Simulation summary

We ran PBE+U on Cr2V4O13 (Fmmm, #69) and found that its lattice constant a is 3.793 Å, its lattice constant b is 11.92 Å and its lattice constant c is 20.07 Å.